First-principles data

compound  case  theory  isotropic ¹¹B hyperfine coupling constant [MHz]  A_dip(¹¹B) (A∥ = A_iso + 2A_dip) [MHz]  ¹¹B quadrupolar coupling constant C_Q [MHz]  Voronoi spin population of the atom [electrons]
hexagonal BN  boron on the nitrogen site next to a nitrogen-site vacancy, at the measured lattice, charge 0, spin 1/2, about Cs symmetry, nucleus: B with 3 B at 1.58 to 1.63 Å, part of the defect and with the most spin  DD-PBE0 on HSE06 geometries  0.85  21.3  4.59  0.389